## monoclinic copper titanium telluride Cu2TiTe3 in C2/m, copper self-interstitial
r2SCAN with HSE06 band edges results
charge-state transition level (0/+1) referenced to the VBM: 0.20 eV
charge-state transition level (0/+1) under the CBM: 0.20 eV

## MgCN2 in P63/mmc, Dy on Mg's site
DFT-HSE06 results
remark: further charges may be stable; 4f levels left out
charge-state transition level (-1/+1) referenced to the VBM: 3.89 eV
charge-state transition level (-1/+1) under the CBM: 1.08 eV

## m-hafnium(IV) oxide, sulfur–yttrium complex (S_O–Y_Hf)
PBE0 results
remark: the host may rearrange around S_O–Y_Hf(+5); S_O–Y_Hf(+5) may not be converged; a level of S_O–Y_Hf may be missing
charge-state transition level (+3/+5) referenced to the VBM: 1.68 eV

## Ba5V3O12F apatite, oxygen antisite on the fluorine site
r2SCAN with HSE06 band edges results
remark: further charges may be stable
charge-state transition level (-1/0) referenced to the VBM: 2.61 eV
charge-state transition level (-1/0) under the CBM: 3.08 eV

## tetragonal copper zinc gallium sulfide CuZn2GaS4 in I-42m, iron-on-zinc substitution
DD-RSH-CAM results
charge-state transition level (0/+2) referenced to the VBM: 0.79 eV
charge-state transition level (0/+2) under the CBM: 2.58 eV

## rhombohedral ordered Mg0.5Cd0.5O in R-3m, lithium-on-cadmium substitution
DFT-HSE06 results
charge-state transition level (-1/+1) referenced to the VBM: 0.48 eV
charge-state transition level (-1/+1) under the CBM: 2.45 eV

## BaSn2O3 in C2/c, F on O's site, site 4e at 0 0.63 0.25
r2SCAN with HSE06 band edges results
charge-state transition level (-1/+1) referenced to the VBM: 1.28 eV
charge-state transition level (-1/+1) under the CBM: 0.45 eV

## BaSb2Se4 in P21/c, Sb on Se's site, site 4e at 0.4 0.08 0.4
r2SCAN+rVV10 with HSE06 band edges results
remark: further charges may be stable
charge-state transition level (+1/+2) referenced to the VBM: 0.16 eV
charge-state transition level (+1/+2) under the CBM: 1.49 eV
charge-state transition level (-1/+1) referenced to the VBM: 0.57 eV
charge-state transition level (-1/+1) under the CBM: 1.08 eV

## brannerite-type zinc metavanadate in C2/m, oxygen vacancy, site 4i at 0.31 0 0.43
r2SCAN with HSE06 band edges results
remark: further charges may be stable
charge-state transition level (+1/+2) referenced to the VBM: 2.25 eV
charge-state transition level (+1/+2) under the CBM: 1.56 eV

## triclinic ordered Hf0.875Zr0.125O2 in P1, chromium-on-hafnium substitution, site 1a at 0.53 0.03 0.56
DFT-HSE06 results
charge-state transition level (+1/+2) referenced to the VBM: 0.40 eV
charge-state transition level (+1/+2) under the CBM: 5.50 eV
charge-state transition level (0/+1) referenced to the VBM: 0.97 eV
charge-state transition level (0/+1) under the CBM: 4.94 eV
charge-state transition level (-1/0) referenced to the VBM: 1.62 eV
charge-state transition level (-1/0) under the CBM: 4.29 eV

## rhombohedral Sr2O(CN2) in R-3m, sulfur-on-nitrogen substitution
DFT-HSE06 results
remark: further charges may be stable
charge-state transition level (-1/+1) referenced to the VBM: 2.91 eV
charge-state transition level (-1/+1) under the CBM: 2.01 eV

## cubic strontium dinitrate in Pa-3, chlorine-on-oxygen substitution
DFT-HSE06 results
charge-state transition level (0/+1) referenced to the VBM: 2.41 eV
charge-state transition level (0/+1) under the CBM: 3.47 eV
charge-state transition level (-1/0) referenced to the VBM: 2.96 eV
charge-state transition level (-1/0) under the CBM: 2.92 eV

## cubic yttrium sesquioxide in Ia-3, carbon-on-oxygen substitution
r2SCAN with HSE06 band edges results
remark: further charges may be stable
charge-state transition level (-1/0) referenced to the VBM: 3.42 eV
charge-state transition level (-1/0) under the CBM: 2.23 eV
charge-state transition level (-2/-1) referenced to the VBM: 4.20 eV
charge-state transition level (-2/-1) under the CBM: 1.45 eV

## orthorhombic Zn2SnSiN4 in Pmn21, aluminum-on-zinc substitution
DFT-HSE06 results
charge-state transition level (0/+1) referenced to the VBM: 2.52 eV
charge-state transition level (0/+1) under the CBM: 0.03 eV

## orthorhombic strontium magnesium silicide SrMgSi in Pnma, strontium vacancy
DFT-HSE06 results
charge-state transition level (-1/0) referenced to the VBM: 0.00 eV
charge-state transition level (-1/0) under the CBM: 0.35 eV
charge-state transition level (-2/-1) referenced to the VBM: 0.03 eV
charge-state transition level (-2/-1) under the CBM: 0.32 eV

## β-bismuth orthoniobate, tungsten-on-niobium substitution, site 2i at 0.28 0.66 0.68
DFT-HSE06 results
charge-state transition level (0/+1) referenced to the VBM: 3.12 eV
charge-state transition level (0/+1) under the CBM: 0.72 eV